With TASK on r2SCAN geometries, we obtain for InAs (F-43m) with Be replacing 1.56% of the In atoms (2.8×10²⁰ cm⁻³) (ordered doping with neutral centers, lattice parameters constrained to undoped r2SCAN+rVV10 values, excluding spin-orbit coupling) (remark: not checked against measurements) a Fermi level below the valence band edge of 0.116 eV and a Fermi level below the conduction band edge of 0.786 eV.
With HSE06 on r2SCAN+rVV10 geometries, we obtain for 2H-WSe₂ (space group P63/mmc) doped with 2.0×10²¹ cm⁻³ tantalum occupying 12.5% of the tungsten sites (layered bulk crystal, periodic neutral dopants, pristine r2SCAN+rVV10 cell, no SOC) (remark: not checked against measurements) a Fermi level below the valence band edge (undoped host with as many holes in rigid bands) of 0.462 eV and a density of states at the Fermi level (undoped host with as many holes in rigid bands) of 1.1e+22 per eV per cm³.
Calculations on aluminum-doped 4H-SiC (P6_3mc) containing 1.0×10²¹ cm⁻³ of substitutional Al_Si (2.08% of that sublattice) (dopants: neutral and periodic, site: hexagonal, neighbors: 4 C, lattice: undoped r2SCAN, site symmetry: 3m, SOC: off) with LAK on r2SCAN geometries (remark: not checked against measurements; another form is close in energy, and other methods may prefer it) yield a Fermi level below the valence band edge (undoped host with as many holes in rigid bands) of 0.165 eV and a density of states at the Fermi level (undoped host with as many holes in rigid bands) of 9.2e+21 per eV per cm³.
With DFT-r2SCAN, we obtain for heavily germanium-doped InP (F-43m, 1.2×10²¹ dopant atoms/cm³ on 6.25% of the phosphorus sites) (ordered doping with neutral centers, lattice parameters constrained to undoped r2SCAN+rVV10 values, excluding spin-orbit coupling) (remark: not checked against measurements) a Fermi level below the valence band edge of 0.218 eV and a Fermi level below the conduction band edge of 1.164 eV.
Calculations on InP (F-43m) with Mg replacing 1.56% of the In atoms (3.1×10²⁰ cm⁻³) (ordered doping with neutral centers, lattice parameters constrained to undoped r2SCAN+rVV10 values, excluding spin-orbit coupling) with DFT-r2SCAN (remark: not checked against measurements) yield a Fermi level below the valence band edge (undoped host with as many holes in rigid bands) of 0.112 eV and a density of states at the Fermi level (undoped host with as many holes in rigid bands) of 4.2e+21 per eV per cm³.
Calculations on SiGe (F-43m) with B replacing 3.7% of the Si atoms (8.7×10²⁰ cm⁻³) (ordered alloy, neutral dopants in a periodic supercell, undoped r2SCAN lattice parameters, without SOC) with LAK on r2SCAN geometries (remark: not checked against measurements) yield a Fermi level below the valence band edge of 0.319 eV and a Fermi level below the conduction band edge of 1.414 eV.
With DFT-r2SCAN, we obtain for 3C-SiC:Al (F-43m, [Al] = 3.0×10²¹ cm⁻³, 6.25% of Si sites) (neutral dopants in a periodic supercell, undoped r2SCAN lattice parameters, without SOC) (remark: not checked against measurements) a Fermi level below the valence band edge (undoped host with as many holes in rigid bands) of 0.263 eV and a density of states at the Fermi level (undoped host with as many holes in rigid bands) of 1.6e+22 per eV per cm³.
With DFT-r2SCAN, we obtain for aluminum-doped Si₃Ge (P-4m2) containing 1.9×10²⁰ cm⁻³ of substitutional Al_Ge (1.56% of that sublattice) (ordered alloy, neutral dopants in a periodic supercell, undoped r2SCAN lattice parameters, without SOC) (remark: not checked against measurements) a Fermi level below the valence band edge (undoped host with as many holes in rigid bands) of 0.124 eV and a density of states at the Fermi level (undoped host with as many holes in rigid bands) of 2.6e+21 per eV per cm³.
Calculations on SiGe (F-43m) with Tl on 6.25% of the Si sites (1.5×10²¹ cm⁻³) (ordered alloy, periodic array of neutral dopants, at the undoped r2SCAN lattice, no spin-orbit coupling) with TASK on r2SCAN geometries (remark: not checked against measurements) yield a Fermi level below the valence band edge (undoped host with as many holes in jellium) of 0.499 eV.
Calculations on 3C-SiC:In (F-43m, [In] = 3.0×10²¹ cm⁻³, 6.25% of Si sites) (neutral dopants in a periodic supercell, undoped r2SCAN lattice parameters, without SOC) with TASK on r2SCAN geometries (remark: not checked against measurements) yield a Fermi level below the valence band edge (undoped host with as many holes in jellium) of 0.273 eV.
With TASK on r2SCAN geometries, we obtain for InAs (F-43m) with Si replacing 1.56% of the As atoms (2.8×10²⁰ cm⁻³) (ordered doping with neutral centers, lattice parameters constrained to undoped r2SCAN+rVV10 values, excluding spin-orbit coupling) (remark: not checked against measurements) a Fermi level below the valence band edge (undoped host with as many holes in jellium) of 0.119 eV.
With DFT-r2SCAN, we obtain for GaAs (F-43m) with C replacing 3.12% of the As atoms (6.9×10²⁰ cm⁻³) (neutral dopants in a periodic supercell, undoped r2SCAN lattice parameters, without SOC) (remark: not checked against measurements) a Fermi level below the valence band edge (undoped host with as many holes in jellium) of 0.224 eV.
Calculations on 2H-WS2 (P63/mmc) with Nb on 12.5% of the W sites (2.3×10²¹ cm⁻³) (bulk layered crystal, periodic array of neutral dopants, at the undoped r2SCAN+rVV10 lattice, no spin-orbit coupling) with HSE06 on r2SCAN+rVV10 geometries (remark: not checked against measurements) yield a Fermi level below the valence band edge (undoped host with as many holes in rigid bands) of 0.745 eV and a density of states at the Fermi level (undoped host with as many holes in rigid bands) of 9.6e+21 per eV per cm³.
With r2SCAN on r2SCAN+rVV10 geometries, we obtain for 2H-stacked MoS₂ (P63/mmc) in which vanadium substitutes for 4.17% of the molybdenum atoms (impurity density 7.7×10²⁰ cm⁻³) (layered bulk crystal, periodic neutral dopants, pristine r2SCAN+rVV10 cell, no SOC) (remark: not checked against measurements) a Fermi level below the valence band edge of 0.351 eV and a Fermi level below the conduction band edge of 1.335 eV.
With r2SCAN on r2SCAN+rVV10 geometries, we obtain for 2H-WS2 (P63/mmc) with As on 1% of the S sites (3.7×10²⁰ cm⁻³) (bulk layered crystal, periodic array of neutral dopants, at the undoped r2SCAN+rVV10 lattice, no spin-orbit coupling) (remark: not checked against measurements) a Fermi level below the valence band edge (undoped host with as many holes in rigid bands) of 0.268 eV and a density of states at the Fermi level (undoped host with as many holes in rigid bands) of 2.1e+21 per eV per cm³.
Calculations on heavily boron-doped SiGe (F-43m, 1.5×10²¹ dopant atoms/cm³ on 6.25% of the silicon sites) (ordered alloy, neutral dopants in a periodic supercell, undoped r2SCAN lattice parameters, without SOC) with LAK on r2SCAN geometries (remark: not checked against measurements) yield a Fermi level below the valence band edge (undoped host with as many holes in jellium) of 0.440 eV.